Task: estimate the HSE06 result for SrPbSe2 (R-3m).
Answer: electron effective mass m* 0.23 m0

Q: What does LDA give for BeInAlS4 (I-4)?
A: The electron effective mass m* is 0.27 m0.

Task: estimate the r2SCAN result for LiO4Cl (No. 121).
Answer: electron effective mass m* 0.70 m0

Task: estimate the mBJ result for K2O (No. 62).
Answer: electron effective mass m* 0.51 m0